DFT results

- AlGaSe3 (No. 155): LDA energy of formation -0.63 eV per atom
- Hf2In2O7 (No. 12): vdW-DF2 energy of formation -2.73 eV per atom
- PtK2S2 (No. 71): LDA energy of formation -1.07 eV per atom
- TiTaSr2O6 (No. 225): revPBE energy of formation -2.99 eV per atom
- Bi2Mg2Ca (No. 164): MACE-MPA-0 (machine-learned potential) energy of formation -0.54 eV per atom
- SnCuAgSe3 (No. 8): PBE (remark: doubtful: it includes the strain energy of another functional's geometry) energy of formation -0.25 eV per atom
- ordered PdSi0.5Ge0.5 (No. 26): PET-OMat-S (machine-learned potential) energy of formation -0.47 eV per atom
- Lu2O3 (R-3c): MACE-MPA-0+D3(BJ) (machine-learned potential) energy of formation -3.92 eV per atom [measured: Lu2O3 (Ia-3): formation enthalpy = -1878 kJ/mol (298 K)]
- Pt3Se4Te2 (C2/m): MACE-MPA-0 (machine-learned potential) energy of formation -0.40 eV per atom
- Ta2AsP (P-6m2): PBE energy of formation -0.74 eV per atom
- Zr2Ca2SO5 (No. 31): PBEsol (remark: doubtful: it includes the strain energy of another functional's geometry) energy of formation -3.09 eV per atom
- Al3P2As (No. 8): MACE-MPA-0 (machine-learned potential) energy of formation -0.58 eV per atom
- SnAgSc (No. 189): SevenNet-0 (machine-learned potential) energy of formation -0.49 eV per atom
- rutile (TiO2): rVV10 (remark: doubtful: it includes the strain energy of another functional's geometry) energy of formation -3.23 eV per atom [measured: formation enthalpy = -944.6 kJ/mol (rutile, 298 K)]
- WTa3S8, sheet: PBEsol (remark: doubtful: it includes the strain energy of another functional's geometry) energy of formation -1.10 eV per atom
- TaScB4 (No. 47): MACE-MPA-0 (machine-learned potential) energy of formation -0.87 eV per atom
- Y2GeSiO7 (No. 8): SevenNet-0+D3(BJ) (machine-learned potential) energy of formation -3.01 eV per atom
- MoWSe2Te2 (No. 6), sheet, 1 monolayer: PET-OMat-S+D3(BJ) (machine-learned potential) energy of formation -0.27 eV per atom
- ordered Sn0.5Ge0.5 (No. 166): PET-MAD-S 1.6 (machine-learned potential) energy of formation 0.02 eV per atom
- Cs2H2SeSO8 (Pc): PBE (remark: doubtful: it includes the strain energy of another functional's geometry) energy of formation -1.34 eV per atom
- HgCd3SeTe3 (No. 160): PBEsol energy of formation -0.33 eV per atom
- Al3Ga4PAs6 (No. 160): PBE (remark: doubtful: it includes the strain energy of another functional's geometry) energy of formation -0.42 eV per atom
- rhombohedral In2ZnS4 (No. 160), sheet, 1 monolayer: LDA (remark: doubtful: it includes the strain energy of another functional's geometry) energy of formation -0.61 eV per atom
- Ga6TeSe5 (No. 8): r2SCAN+D3(BJ) energy of formation -0.62 eV per atom
- GaBAl2As2Sb2 (No. 8): PET-OMat-S (machine-learned potential) energy of formation -0.07 eV per atom
- Sc3AlN4 (Pm-3m): PBEsol energy of formation -1.78 eV per atom
- Pt2Si (P-62m): PBE energy of formation -0.62 eV per atom [measured: Pt2Si (I4/mmm): formation enthalpy = -213 kJ/mol (298 K)]
- HfTi2CN2 (No. 44): PBEsol energy of formation -1.63 eV per atom
- BaHfGe2Cl (Cc): PBEsol energy of formation -0.84 eV per atom
- HfZrO4 (Pc): PBEsol energy of formation -3.63 eV per atom
- GaTaTe4 (P2/m), sheet, 1 layer: PBE+rVV10L (remark: doubtful: it includes the strain energy of another functional's geometry) energy of formation -0.10 eV per atom
- Ni4HfP2 (No. 136): revTPSS (remark: doubtful: it includes the strain energy of another functional's geometry) energy of formation -0.83 eV per atom